First-principles data

MgZrIrTl (F-43m); DFT-PBEsol; lowest optical phonon at the zone centre (negative if imaginary): 117.6 cm⁻¹; birefringence (extraordinary less ordinary index): 0.000
beta-BaHfP2O8; DFT-r2SCAN; lowest optical phonon at the zone centre (negative if imaginary): -64.93 cm⁻¹; mean electronic relative permittivity: 2.853; long-wavelength refractive index (mean over directions): 1.689; birefringence (extraordinary less ordinary index): 0.001